DFT results

gas-phase reaction AsH2(hmds) → AsH + SiMe3(NHSiMe3), hmds: bis(trimethylsilyl)amido by transition-state theory on CCSD(T)//PBE0-D3(BJ) (remark: not checked against measurements; the products need a change of spin) => lg(k∞/s⁻¹) at T = 200 °C -6.7, lg(k∞/s⁻¹) at T = 300 °C -3.2, lg(k∞/s⁻¹) at T = 400 °C -0.8
the gas-phase reaction BiH2(NMe2) → BiH + HNMe2 by transition-state theory on ωB97M-V//PBE0-D3(BJ) (remark: not checked against measurements; the products need a change of spin) => lg(k∞/s⁻¹) at T = 200 °C -2.6, lg(k∞/s⁻¹) at T = 300 °C 0.2, lg(k∞/s⁻¹) at T = 400 °C 2.1
the gas-phase reaction WHCl3 → WCl2 + HCl by transition-state theory on ωB97M(2)//PBE0-D3(BJ) (remark: not checked against measurements; the products need a change of spin) => lg(k∞/s⁻¹) at T = 200 °C -19.1, lg(k∞/s⁻¹) at T = 300 °C -13.3, lg(k∞/s⁻¹) at T = 400 °C -9.2
gas-phase reaction Ge(OEt)2 → Ge(OH)(OEt) + C2H4 by transition-state theory on CCSD(T)//PBE0-D3(BJ) (remark: not checked against measurements) => lg(k∞/s⁻¹) at T = 200 °C -16.3, lg(k∞/s⁻¹) at T = 300 °C -11.0, lg(k∞/s⁻¹) at T = 400 °C -7.3
gas-phase reaction Nb(NtBu)(NEt2)3 → Nb(NtBu)H(NEt2)2 + EtN=CHMe by transition-state theory on PBE0-D3(BJ) (remark: not checked against measurements; the saddle lies below the separated products) => lg(k∞/s⁻¹) at T = 200 °C -6.4, lg(k∞/s⁻¹) at T = 300 °C -3.0, lg(k∞/s⁻¹) at T = 400 °C -0.6
the gas-phase reaction Zn(nBu)Cl → ZnHCl + C4H8, C4H8: 1-butene by transition-state theory on r2SCAN-D4//PBE0-D3(BJ) (remark: not checked against measurements) => lg(k∞/s⁻¹) at T = 200 °C -8.3, lg(k∞/s⁻¹) at T = 300 °C -4.6, lg(k∞/s⁻¹) at T = 400 °C -1.9
the gas-phase reaction MoO2HI → MoO2 + HI by transition-state theory on ωB97M-V//PBE0-D3(BJ) (remark: not checked against measurements; the saddle lies below the separated products; spin-contaminated; the products need a change of spin) => lg(k∞/s⁻¹) at T = 200 °C -15.2, lg(k∞/s⁻¹) at T = 300 °C -9.6, lg(k∞/s⁻¹) at T = 400 °C -5.6
the gas-phase reaction TiHCl3 → TiCl2 + HCl by transition-state theory on r2SCAN-D4//PBE0-D3(BJ) (remark: not checked against measurements; the saddle lies below the separated products; the program warned about an electronic state; the products need a change of spin) => lg(k∞/s⁻¹) at T = 200 °C -11.9, lg(k∞/s⁻¹) at T = 300 °C -7.4, lg(k∞/s⁻¹) at T = 400 °C -4.2
gas-phase reaction SiCl3(NHiPr) → SiCl3(NH2) + propene by transition-state theory on CCSD(T)//PBE0-D3(BJ) (remark: not checked against measurements) => lg(k∞/s⁻¹) at T = 200 °C -20.0, lg(k∞/s⁻¹) at T = 300 °C -14.2, lg(k∞/s⁻¹) at T = 400 °C -10.0
gas-phase reaction B(vinyl)3 → BH(vinyl)2 + C2H2 by transition-state theory on ωB97M(2)//PBE0-D3(BJ) (remark: not checked against measurements) => lg(k∞/s⁻¹) at T = 200 °C -8.9, lg(k∞/s⁻¹) at T = 300 °C -4.7, lg(k∞/s⁻¹) at T = 400 °C -1.8
gas-phase reaction PH2(NEt2) → PH + HNEt2 by transition-state theory on ωB97M(2)//PBE0-D3(BJ) (remark: not checked against measurements; the products need a change of spin) => lg(k∞/s⁻¹) at T = 200 °C -10.6, lg(k∞/s⁻¹) at T = 300 °C -6.4, lg(k∞/s⁻¹) at T = 400 °C -3.4
gas-phase reaction Ti(nPr)Cl3 → TiHCl3 + propene by transition-state theory on PBE0-D3(BJ) (remark: not checked against measurements; the saddle lies below the separated products) => lg(k∞/s⁻¹) at T = 200 °C -1.6, lg(k∞/s⁻¹) at T = 300 °C 1.0, lg(k∞/s⁻¹) at T = 400 °C 2.9